DFT results

r²SCAN + SOC run on BaZnAsF (No. 129), hole transport (remark: The undoped crystal's own electrons and holes change the coefficient by 10 μV/K or more up to 10¹⁸ per cm³ at 600 K and up to 10¹⁹ at 900 K, and the second set's often at heavier doping and lower temperature too. Those values, of which some even have their sign reversed, hang on the gap, and on giving electrons and holes the same relaxation time. r2SCAN usually makes a gap too narrow. HSE06 gives these bands a gap of 0.91 eV) finished: highest power factor over relaxation time (300 K) = 9.3 ×10¹⁰ W/(m K² s), highest power factor over relaxation time (600 K) = 27 ×10¹⁰ W/(m K² s), highest power factor over relaxation time (900 K) = 44 ×10¹⁰ W/(m K² s)
HSE06 + SOC run on TiSn9O20 (C2/m), electrons finished: highest power factor over relaxation time (300 K) = 2.2 ×10¹⁰ W/(m K² s), highest power factor over relaxation time (600 K) = 6.7 ×10¹⁰ W/(m K² s), highest power factor over relaxation time (900 K) = 12 ×10¹⁰ W/(m K² s)